Crystal, Symmetry, Case, Method, Remark, Result
MgZnSe2, #115, "substitutional iridium on the zinc site (Ir_Zn), an ordered alloy", r2SCAN+rVV10, the spin is unsure, "unpaired-electron count n_unp at a net charge of +2 1; unpaired-electron count n_unp at a net charge of +1 2; unpaired-electron count n_unp at a net charge of 0 3; unpaired-electron count n_unp at a net charge of -1 2; Ir site-projected magnetic moment inside the PAW augmentation sphere, defect charge +2 0.48 μ_B; Ir site-projected magnetic moment inside the PAW augmentation sphere, defect charge +1 1.12 μ_B"
3R-MoS2, R3m, interstitial Pd, r2SCAN+rVV10, a lower state may be missing; the spin is unsure, "unpaired-electron count n_unp at a net charge of +1 1; unpaired-electron count n_unp at a net charge of 0 0.0; Pd site-projected magnetic moment inside the PAW augmentation sphere, defect charge +1 0.21 μ_B"
hafnium zirconate, #4, "nitrogen at an interstitial site (N_i), an ordered alloy", r2SCAN meta-GGA, the spin is unsure; a lower state may be missing, unpaired-electron count n_unp at a net charge of +2 1
rhombohedral barium metatitanate, -, lithium at an interstitial site (Li_i), r2SCAN meta-GGA, a lower state may be missing, unpaired-electron count n_unp at a net charge of +1 0.0; unpaired-electron count n_unp at a net charge of 0 1
GaAlSb2, P-4m2, "Ru on Al's site, an ordered alloy", r2SCAN+rVV10, the spin is unsure, "unpaired-electron count n_unp at a net charge of +1 0.0; unpaired-electron count n_unp at a net charge of 0 1; Ru site-projected magnetic moment inside the PAW augmentation sphere, defect charge 0 0.55 μ_B"
rutile magnesium difluoride, -, ruthenium at an interstitial site (Ru_i), r2SCAN meta-GGA, the spin is unsure; a lower state may be missing, unpaired-electron count n_unp at a net charge of +4 2; unpaired-electron count n_unp at a net charge of +3 1; unpaired-electron count n_unp at a net charge of +2 0.0; unpaired-electron count n_unp at a net charge of +1 1; unpaired-electron count n_unp at a net charge of 0 2; unpaired-electron count n_unp at a net charge of -1 1
Bi3SbTe6, #166, "molybdenum at an interstitial site (Mo_i), an ordered alloy", r2SCAN+rVV10, the spin is unsure; a lower state may be missing, "unpaired-electron count n_unp at a net charge of +3 3; Mo site-projected magnetic moment inside the PAW augmentation sphere, defect charge +3 2.42 μ_B"
Mg3CdTe4, P-43m, "Sn on Mg's site, an ordered alloy", r2SCAN+rVV10, -, "unpaired-electron count n_unp at a net charge of +2 0.0; unpaired-electron count n_unp at a net charge of +1 1; unpaired-electron count n_unp at a net charge of 0 0.0; Sn site-projected magnetic moment inside the PAW augmentation sphere, defect charge +1 0.14 μ_B"
ferroelectric LiNbO3, R3c, interstitial Fe, r2SCAN meta-GGA, a lower state may be missing; the guest may have taken a host atom's site, "unpaired-electron count n_unp at a net charge of +5 3; unpaired-electron count n_unp at a net charge of +3 5; unpaired-electron count n_unp at a net charge of +2 4; unpaired-electron count n_unp at a net charge of +1 3; Fe site-projected magnetic moment inside the PAW augmentation sphere, defect charge +5 2.48 μ_B; Fe site-projected magnetic moment inside the PAW augmentation sphere, defect charge +3 4.10 μ_B"
Zn4SeS3, #215, "substitutional iridium on the zinc site (Ir_Zn), an ordered alloy", r2SCAN meta-GGA, the spin is unsure, "unpaired-electron count n_unp at a net charge of +2 1; unpaired-electron count n_unp at a net charge of 0 3; unpaired-electron count n_unp at a net charge of -1 2; unpaired-electron count n_unp at a net charge of -2 1; Ir site-projected magnetic moment inside the PAW augmentation sphere, defect charge +2 0.50 μ_B; Ir site-projected magnetic moment inside the PAW augmentation sphere, defect charge 0 1.78 μ_B"
zinc telluride, -, substitutional vanadium on the zinc site, r2SCAN+rVV10, -, "unpaired-electron count n_unp at a net charge of +1 2; unpaired-electron count n_unp at a net charge of 0 3; unpaired-electron count n_unp at a net charge of -1 4; V site-projected magnetic moment inside the PAW augmentation sphere, defect charge +1 2.07 μ_B; V site-projected magnetic moment inside the PAW augmentation sphere, defect charge 0 2.54 μ_B; V site-projected magnetic moment inside the PAW augmentation sphere, defect charge -1 2.87 μ_B"
2H-MoTe2, P63/mmc, Bi on Mo's site, r2SCAN+rVV10, the spin is unsure, "unpaired-electron count n_unp at a net charge of -2 1; Bi site-projected magnetic moment inside the PAW augmentation sphere, defect charge -2 0.00 μ_B"